1. the reaction HCHO* → CH2* + O* on Mo(110) precovered with 4.5 N(CH3)2 per nm², 1.12 nm² cell: RPBE//rev-vdW-DF2 (remark: the layer rearranges into a higher form than its reference, and a lower one may exist; any barrier to entering the layer is left out) apparent activation energy relative to the gas-phase reactant 0.06 eV
2. H abstraction from HCHO* to give HCO* and H* on Ru(0001) bearing 1.3 PhEt per nm², 1.59 nm² cell, PhEt: ethylbenzene: rev-vdW-DF2 (remark: this method missed its lab check on clean surfaces' barriers; any barrier to entering the layer is left out) apparent activation energy relative to the gas-phase reactant -1.32 eV